Calculated properties

Formula & System & Method & Remark & Result \\
\hline
thermal ALD of RuAl on Al-terminated RuAl(100) from RuCp2, then Al(CH3)3 & doses: 10 Pa for 2 s then 100 Pa for 10 s, with 5 s purges & a mean-field microkinetic model on rev-vdW-DF2 (worse than guessing on published processes) & this model missed its lab check; the model has no sink for the precursor's carbon, so any that stays limits growth; the cycles deposit an excess of the co-reactant's metal, with solid C favoured; the co-reactant alone keeps depositing its own metal & net Ru growth per cycle at 400 °C 0.00 atoms/nm² \\
thermal ALD of Ru on Ru(0001) from Ru(hfac)2(CO)2, then NH3, then H2 & doses: 10 Pa for 2 s then 100 Pa for 10 s then 100 Pa for 10 s, with 5 s purges, hfac: hexafluoroacetylacetonate & a mean-field microkinetic model on optB88-vdW//rev-vdW-DF2 (worse than guessing on published processes) & this model missed its lab check; the model has no sink for the precursor's carbon, so any that stays limits growth; self-limited growth, with solid C favoured & net Ru growth per cycle at 200 °C 0.38 atoms/nm²; net Ru growth per cycle at 300 °C 0.86 atoms/nm² \\
RuSi growth by thermal ALD on CsCl-type RuSi(110) with Ru/Si termination (RuH₂(PF₃)₄ pulsed first, SiH₃Cl second) & doses: 10 Pa for 2 s then 100 Pa for 10 s, with 5 s purges & a mean-field microkinetic model on optB88-vdW//rev-vdW-DF2 (worse than guessing on published processes) & this model missed its lab check; growth from the precursor alone may be false; saturation is unsure, as dense layers rebuild the surface; unlimited, CVD-like growth from an endless supply of gas, off the film's composition, with solid SiP favoured; the precursor alone deposits more if its residues can form a compound; not yet steady & net Ru growth per cycle at 400 °C 0.38 atoms/nm²; net Si growth per cycle at 400 °C 0.57 atoms/nm² \\